Calculated properties

InScO3 (C2/m), (001) surface, 19.7 Å film
functional: optB88-vdW
VBM depth below vacuum: 6.79 eV

NbW2MoSe8 (Pmm2), Cl substituting for Se (site 1 of 4), 1 in 16
functional: PBE+D3(BJ)
DOS within ~0.4 eV of E_F: 0.253 states/eV per atom

Co2Sb (No. 129), point defect Sb_Co⁰ (12-fold site), 24-site supercell, μ_Co at the Co-rich limit
functional: PBEsol
defect formation energy: 1.89 eV

LiZrSiP (No. 129)
functional: PET-OMat-S (machine-learned potential)
isotropic shear modulus μ (Hill approximation): 78.36 GPa
Young's modulus E in the Hill approximation: 183.9 GPa
single-crystal elastic constant C11: 229.8 GPa
single-crystal elastic constant C12: 48.48 GPa
single-crystal elastic constant C13: 48.74 GPa
single-crystal elastic constant C33: 125.3 GPa

(111) LuIn3 surface (No. 221), 10.4-Å-thick slab
functional: PBE
remark: doubtful
DOS within ~0.2 eV of E_F: 0.492 states/eV per atom

B2NAs (P-4m2)
functional: PBE
unit cell dimension a: 2.998 Å
lattice parameter c: 4.306 Å

alpha-cadmium sulfate (No. 31), point defect Sb_Cd, site fraction 1/4
functional: LDA
remark: doubtful: it includes the strain energy of another functional's geometry
substitutional energy: 2.76 eV

HfZrCN (No. 31)
functional: PBE
unit cell dimension a: 3.221 Å
b: 5.535 Å
lattice parameter c: 5.572 Å
density: 9.888 g/cm^3
average distance from each atom to its closest neighbor: 2.296 Å
separation of the closest pair of atoms: 2.287 Å

Hf2Sn2Te3SSe4 (P1)
functional: r2SCAN
density: 5.171 g/cm^3
average distance from each atom to its closest neighbor: 2.548 Å
unit cell dimension a: 6.942 Å
b: 7.103 Å
lattice parameter c: 8.847 Å
average distance from S to its 2 nearest neighbors: 2.410 Å

(100) Sr2TiSnO6 surface (No. 87), 11.2-Å-thick slab
functional: PBEsol+U
remark: doubtful: it includes the strain energy of another functional's geometry
E_surf: 1.31 J m⁻²

PbSi5C6 (No. 6), point defect Si_C⁰ (site 3 of 6), pure-element reservoirs, 24-atom supercell
functional: PBEsol
defect formation energy: 3.69 eV

HgGeSb2 (R3m), Si substituting for Sb (next to 3 Ge and 1 Hg), 12.5% Si
functional: revTPSS
remark: doubtful: the k-mesh, or the interpolation on it, may be too coarse
DOS within ~0.4 eV of E_F: 0.310 states/eV per atom

(001) Ru2Si surface (No. 62), 14.8-Å-thick slab
functional: PBEsol
DOS within ~0.2 eV of E_F: 0.841 states/eV per atom

CdO (Fm-3m), (110) surface, 5.0 Å film
functional: r2SCAN+rVV10
DOS within ~0.2 eV of E_F: 0.274 states/eV per atom

AgHF2 (silver bifluoride) (No. 166), point defect V_Ag⁰, 52-atom supercell
functional: r2SCAN
net spin magnetisation per cell: 0.998 μB
largest on-site spin moment: 0.080 μB

(11-20) HfWN2 surface (No. 187), 8.8-Å-thick slab
functional: PET-OMat-S (machine-learned potential)
E_surf: 1.97 J m⁻²